DFT results

crystal; symmetry; case; functional; remark; result
Sn5Si6; C2/c; -; PBEsol; -; DOS near E_F (about ±0.4 eV) 0.462 states/eV per atom
ordered Ta0.5Nb0.5N; Pm; -; r²SCAN; -; DOS near E_F (about ±0.4 eV) 0.072 states/eV per atom
SnCuAg2; Pm; uniaxial strain ε = +0.8% along [010]; rev-vdW-DF2; -; DOS near E_F (about ±0.4 eV) 0.258 states/eV per atom
AlB5N4As2; P3m1; -; r2SCAN+rVV10; -; DOS near E_F (about ±0.4 eV) 0.259 states/eV per atom
Co9NbTa2; P-3m1; uniaxial strain ε = +3% along [11-20]; r²SCAN; -; "DOS near E_F (about ±0.4 eV) 0.867 states/eV per atom; strain energy per atom 11.66 meV/atom; σ_uniaxial (tensile > 0) 10.41 GPa"
Al3PdNiNd; P63/mmc; -1.5% (0001) biaxial strain; PBEsol; doubtful; "DOS near E_F (about ±0.4 eV) 1.685 states/eV per atom; spin polarization near the Fermi level 66.34 %; strain energy per atom 27.11 meV/atom"
Al4CuMgO8; F-43m; -; PBE; doubtful; "DOS near E_F (about ±0.4 eV) 0.238 states/eV per atom; spin polarization near the Fermi level -79.86 %"
NiCo3Si8; Pm-3m; at 4 gigapascals; AM05; -; DOS near E_F (about ±0.4 eV) 0.284 states/eV per atom